Simulation summary

Formula  Symmetry  Method  Drude plasma frequency [eV]  rms electron group velocity at E<sub>F</sub> [×10⁵ m/s]  Product of electrical resistivity ρ and carrier mean free path λ [×10⁻¹⁶ Ω m²]  Minimum plasma frequency [eV]  Maximum Drude plasma frequency [eV]  Product of bulk resistivity and mean free path (ρ<sub>0λ</sub>) along the optimal axis [×10⁻¹⁶ Ω m²]
Sc<sub>2</sub>TaRu<sub>3</sub>  Cmmm  r²SCAN  5.24  7.85  14.4  4.65  5.75  11.7
La₂FeAgN  P4/mmm  r²SCAN  3.15  3.36  18.4  3.07  3.19  17.1
Sr2MnPt4Sb3  P-4m2  r²SCAN  3.00  4.32  25.6  2.53  3.20  22.4
Sc<sub>3</sub>Zr<sub>2</sub>Al  Cmmm  r²SCAN  2.56  2.70  21.8  2.32  2.67  20.3